[optB86b-vdW on r2SCAN geometries] V2N (space group P-31m, #162), solute Ge atoms, element-rich limits at μi = μi(pure element) or where a vacancy formation energy reaches zero, other compounds neglected (remark: not checked against measurements): equilibrium Ea for interstitial diffusion from the ground-state site, V-rich = 3.32 eV, equilibrium Ea for interstitial diffusion from the ground-state site, N-rich = 4.70 eV
[r²SCAN] MoC (space group P-6m2, #187), solute Sn atoms, element-rich limits at μi = μi(pure element) or where a vacancy formation energy reaches zero, other compounds neglected (remark: not checked against measurements): equilibrium Ea for interstitial diffusion from the ground-state site, Mo-rich = 9.22 eV, equilibrium Ea for interstitial diffusion from the ground-state site, C-rich = 9.64 eV
[optB86b-vdW on r2SCAN geometries] TiN (space group Fm-3m), dissolved In, rich limits set by the pure elements or spontaneous vacancies, ignoring other compounds (remark: not checked against measurements): equilibrium Ea for interstitial diffusion from the ground-state site, Ti-rich = 10.50 eV, equilibrium Ea for interstitial diffusion from the ground-state site, N-rich = 13.02 eV
[RPBE on r2SCAN geometries] Hf (space group P6_3/mmc, #194), solute Ag atoms (remark: the same calculation in r2SCAN missed its lab check; this route is in doubt): equilibrium activation energy for diffusion by the interstitial mechanism, relative to its most stable site = 3.25 eV
[PBEsol on r2SCAN geometries] Zr (space group P6_3/mmc, #194), solute Ir atoms (remark: the same calculation in r2SCAN missed its lab check; this route is in doubt): equilibrium activation energy for diffusion by the interstitial mechanism, relative to its most stable site = 1.21 eV
[r²SCAN] ZrB2 (space group P6/mmm), dissolved Os, rich limits set by the pure elements or spontaneous vacancies, ignoring other compounds (remark: not checked against measurements; may not be converged with the cell's size; this route is in doubt): equilibrium Ea for interstitial diffusion from the ground-state site, Zr-rich = 7.80 eV, equilibrium Ea for interstitial diffusion from the ground-state site, B-rich = 10.44 eV
[PBEsol on r2SCAN geometries] ZrC (space group Fm-3m, #225), solute Li atoms, element-rich limits at μi = μi(pure element) or where a vacancy formation energy reaches zero, other compounds neglected (remark: not checked against measurements): equilibrium Ea for interstitial diffusion from the ground-state site, Zr-rich = 1.46 eV, equilibrium Ea for interstitial diffusion from the ground-state site, C-rich = 1.46 eV
[RPBE on r2SCAN geometries] RhSi (space group Pnma, #62), solute Au atoms, element-rich limits at μi = μi(pure element) or where a vacancy formation energy reaches zero, other compounds neglected (remark: not checked against measurements): equilibrium Ea for interstitial diffusion from the ground-state site, Rh-rich = 2.88 eV, equilibrium Ea for interstitial diffusion from the ground-state site, Si-rich = 4.32 eV
[RPBE on r2SCAN geometries] TiSi2 (space group Cmcm, #63), solute Ge atoms, element-rich limits at μi = μi(pure element) or where a vacancy formation energy reaches zero, other compounds neglected (remark: not checked against measurements): equilibrium Ea for interstitial diffusion from the ground-state site, Ti-rich = 6.14 eV, equilibrium Ea for interstitial diffusion from the ground-state site, Si-rich = 5.45 eV
[r²SCAN] NiSi2 (space group Fm-3m, #225), solute Rh atoms, element-rich limits at μi = μi(pure element) or where a vacancy formation energy reaches zero, other compounds neglected (remark: not checked against measurements): equilibrium Ea for interstitial diffusion from the ground-state site, Ni-rich = 4.55 eV, equilibrium Ea for interstitial diffusion from the ground-state site, Si-rich = 4.82 eV
[PBEsol on r2SCAN geometries] Ta4N5 (space group I4/m, #87), solute Zn atoms, element-rich limits at μi = μi(pure element) or where a vacancy formation energy reaches zero, other compounds neglected (remark: not checked against measurements): equilibrium Ea for interstitial diffusion from the ground-state site, Ta-rich = 5.81 eV, equilibrium Ea for interstitial diffusion from the ground-state site, N-rich = 7.11 eV
[RPBE on r2SCAN geometries] NbSi2 (space group P6_222, #180), solute Ta atoms, element-rich limits at μi = μi(pure element) or where a vacancy formation energy reaches zero, other compounds neglected (remark: not checked against measurements): equilibrium Ea for interstitial diffusion from the ground-state site, Nb-rich = 5.21 eV, equilibrium Ea for interstitial diffusion from the ground-state site, Si-rich = 6.79 eV
[optB86b-vdW on r2SCAN geometries] W2C (space group P-31m), dissolved Os, rich limits set by the pure elements or spontaneous vacancies, ignoring other compounds (remark: not checked against measurements): equilibrium Ea for interstitial diffusion from the ground-state site, W-rich = 5.24 eV, equilibrium Ea for interstitial diffusion from the ground-state site, C-rich = 5.32 eV
[optB86b-vdW on r2SCAN geometries] TaC (space group Fm-3m, #225), solute In atoms, element-rich limits at μi = μi(pure element) or where a vacancy formation energy reaches zero, other compounds neglected (remark: not checked against measurements): equilibrium Ea for interstitial diffusion from the ground-state site, Ta-rich = 11.60 eV, equilibrium Ea for interstitial diffusion from the ground-state site, C-rich = 12.19 eV
[PBEsol on r2SCAN geometries] Mo3Si (space group Pm-3n, #223), solute Ag atoms, element-rich limits at μi = μi(pure element) or where a vacancy formation energy reaches zero, other compounds neglected (remark: not checked against measurements): equilibrium Ea for interstitial diffusion from the ground-state site, Mo-rich = 7.82 eV, equilibrium Ea for interstitial diffusion from the ground-state site, Si-rich = 6.56 eV
[r²SCAN] RuSi (space group Pm-3m, #221), solute Sb atoms, element-rich limits at μi = μi(pure element) or where a vacancy formation energy reaches zero, other compounds neglected (remark: not checked against measurements): equilibrium Ea for interstitial diffusion from the ground-state site, Ru-rich = 9.12 eV, equilibrium Ea for interstitial diffusion from the ground-state site, Si-rich = 8.85 eV
[PBEsol on r2SCAN geometries] VN (space group P-6m2, #187), solute Cr atoms, element-rich limits at μi = μi(pure element) or where a vacancy formation energy reaches zero, other compounds neglected (remark: not checked against measurements): equilibrium Ea for interstitial diffusion from the ground-state site, V-rich = 8.95 eV, equilibrium Ea for interstitial diffusion from the ground-state site, N-rich = 11.70 eV
[optB86b-vdW on r2SCAN geometries] MoN (space group Pnma), dissolved Ta, rich limits set by the pure elements or spontaneous vacancies, ignoring other compounds (remark: not checked against measurements; the perfect host can distort, which makes this less sure; this route is in doubt): equilibrium Ea for interstitial diffusion from the ground-state site, Mo-rich = 10.27 eV, equilibrium Ea for interstitial diffusion from the ground-state site, N-rich = 11.34 eV
[optB86b-vdW on r2SCAN geometries] W (space group Pm-3n, #223), solute Ir atoms (remark: the same calculation in r2SCAN missed its lab check): equilibrium activation energy for diffusion by the interstitial mechanism, relative to its most stable site = 7.66 eV
[RPBE on r2SCAN geometries] Mo2C (space group Pbcn, #60), solute Fe atoms, element-rich limits at μi = μi(pure element) or where a vacancy formation energy reaches zero, other compounds neglected (remark: not checked against measurements): equilibrium Ea for interstitial diffusion from the ground-state site, Mo-rich = 3.66 eV, equilibrium Ea for interstitial diffusion from the ground-state site, C-rich = 3.93 eV
[RPBE on r2SCAN geometries] Ni3Si (space group Pm-3m, #221), solute Co atoms, element-rich limits at μi = μi(pure element) or where a vacancy formation energy reaches zero, other compounds neglected (remark: not checked against measurements): equilibrium Ea for interstitial diffusion from the ground-state site, Ni-rich = 3.38 eV, equilibrium Ea for interstitial diffusion from the ground-state site, Si-rich = 3.95 eV
[optB86b-vdW on r2SCAN geometries] Nb4N3 (space group I4/mmm, #139), solute Au atoms, element-rich limits at μi = μi(pure element) or where a vacancy formation energy reaches zero, other compounds neglected (remark: not checked against measurements): equilibrium Ea for interstitial diffusion from the ground-state site, Nb-rich = 4.81 eV, equilibrium Ea for interstitial diffusion from the ground-state site, N-rich = 6.82 eV
[r²SCAN] Ni2Si (space group Pnma), dissolved Sn, rich limits set by the pure elements or spontaneous vacancies, ignoring other compounds (remark: not checked against measurements; this route is in doubt): equilibrium Ea for interstitial diffusion from the ground-state site, Ni-rich = 7.05 eV, equilibrium Ea for interstitial diffusion from the ground-state site, Si-rich = 5.47 eV
[r²SCAN] Pd2Si (space group P-62m, #189), solute W atoms, element-rich limits at μi = μi(pure element) or where a vacancy formation energy reaches zero, other compounds neglected (remark: not checked against measurements; a lower, disordered structure isn't counted; this route is in doubt): equilibrium Ea for interstitial diffusion from the ground-state site, Pd-rich = 3.23 eV, equilibrium Ea for interstitial diffusion from the ground-state site, Si-rich = 3.45 eV
[PBEsol on r2SCAN geometries] TaN (space group P-6m2, #187), solute Na atoms, element-rich limits at μi = μi(pure element) or where a vacancy formation energy reaches zero, other compounds neglected (remark: not checked against measurements; a structure wasn't relaxed in its final electronic state): equilibrium Ea for interstitial diffusion from the ground-state site, Ta-rich = 10.01 eV, equilibrium Ea for interstitial diffusion from the ground-state site, N-rich = 12.68 eV
[PBEsol on r2SCAN geometries] IrO2 (space group P4_2/mnm, #136), solute Zn atoms, element-rich limits at μi = μi(pure element) or where a vacancy formation energy reaches zero, other compounds neglected (remark: not checked against measurements; this route is in doubt): equilibrium Ea for interstitial diffusion from the ground-state site, Ir-rich = 3.47 eV, equilibrium Ea for interstitial diffusion from the ground-state site, O-rich = 6.13 eV
[optB86b-vdW on r2SCAN geometries] Ti2N (space group P4_2/mnm, #136), solute Re atoms, element-rich limits at μi = μi(pure element) or where a vacancy formation energy reaches zero, other compounds neglected (remark: not checked against measurements; a lower, disordered structure isn't counted; this route is in doubt): equilibrium Ea for interstitial diffusion from the ground-state site, Ti-rich = 4.18 eV, equilibrium Ea for interstitial diffusion from the ground-state site, N-rich = 6.35 eV
[RPBE on r2SCAN geometries] WN (space group Pm-3m, #221), solute Cd atoms, element-rich limits at μi = μi(pure element) or where a vacancy formation energy reaches zero, other compounds neglected (remark: not checked against measurements): equilibrium Ea for interstitial diffusion from the ground-state site, W-rich = 5.14 eV, equilibrium Ea for interstitial diffusion from the ground-state site, N-rich = 5.61 eV